Calculated properties

r2SCAN predicts that a neutral vacancy on the zinc sublattice in trirutile ZnTa2O6 (zinc-rich environment) has a formation enthalpy of 6.07 eV. r2SCAN+rVV10 with HSE06 band edges predicts that a vacancy on the arsenic sublattice in ordered Mg0.5Zn0.5SnAs2 (I-4, tetragonal) has a number of unpaired spins in charge state +1 of 0.00, a number of unpaired spins in charge state 0 of 1 and a number of unpaired spins in charge state -1 of 0.00. r2SCAN predicts that the Y5Ge3O (11-22) surface (P63/mcm, hexagonal) (Y2Ge-terminated, with 2 Ge beneath) has a surface energy σ of 1.14 J m⁻². r2SCAN+U gives the trirutile CoSb2O6 (001) surface (SbO2-terminated, with SbO2 beneath and, on the other side, CoO2-terminated, with SbO2 beneath) a surface energy γ̄ (mean of top and bottom surfaces) of 2.01 J m⁻², a bulk CBM minus lowest unoccupied surface-state energy of 0.79 eV and a mean direction-averaged surface stress (tensile positive) of 1.9 N/m. r2SCAN+U gives the (100) surface of Fe4O(PO4)2 (P21/c) (ending in Fe over O, O, FeO2, FeO2P, P, O and FeO) a bulk CBM minus lowest unoccupied surface-state energy of 0.50 eV and a scalar surface stress ½ Tr f (positive if tensile) of 0.3 N/m. r2SCAN gives the Y3ScAg4 (110) surface (P4/mmm, tetragonal) (Y3ScAg4-terminated, with Y3ScAg4 beneath) a vacuum work function of 3.38 eV. r2SCAN predicts that a neutral vacancy on the oxygen sublattice in Al8SiO14 (Pmc21, orthorhombic) (2a site (0, 0.34, 0.96), O-rich conditions) has an E_f (unrelaxed) of 6.51 eV and a change in net magnetic moment of 0.0 μ_B. HSE06 gives the Ga(SO4)F (001) surface (P-1, triclinic) (terminated by half a plane of Ga, with O beneath, from the bulk band edges) an EA of 3.98 eV.